Calculated properties

Compound  Space group  System  Method  Electron effective mass [m_e]
Ga2AlPSb2  I-4m2  -  DFT-PBEsol  0.18
Ca₂PI  R-3m  -  DFT-PBEsol  0.43
half-Heusler TiNiGe  F-43m  3 GPa  DFT (LDA)  0.86
zincblende BN  -  -2% biaxial strain parallel to (110)  DFT-PBEsol  0.38